compound & symmetry & case & functional & remark & result \\
\hline
LaOsSi$_{3}$ & I4mm & -1% (001) biaxial strain & HSE06 hybrid DFT & without LO-TO splitting & top zone-centre optical mode 414 1/cm \\
Sr$_{2}$ZrPdO$_{6}$ & Fm-3m & - & HSE06 hybrid DFT & - & bulk modulus 178 GPa \\
Ba$_{2}$YAuO$_{6}$ & Fm-3m & - & r2SCAN meta-GGA & doubtful & electron band mass 0.50 m0 \\
CrCu$_{3}$TeSe$_{3}$ & R3m & - & DFT (PBEsol) & - & ΔE$_{f}$ -0.22 eV atom⁻¹ \\